DFT results

CaAl₂ (R3̄m); SCAN; D(E) averaged from about 0.2 eV below to about 0.2 eV above E_F: 0.400 states/eV per atom; average Fermi velocity: 7.558 10⁵ m/s
Ta₂Mo₅ (C2/m), lattice parameters set to V₂Mo₅ values; DFT-PBEsol; D(E) averaged from about 0.2 eV below to about 0.2 eV above E_F: 0.487 states/eV per atom; Hill shear modulus: 148.6 GPa; Hill-averaged Young's modulus: 392.2 GPa; Poisson's ratio (Hill): 0.320; longitudinal sound speed in the polycrystalline material: 6.410 km s⁻¹; v_t (polycrystal): 3.297 km s⁻¹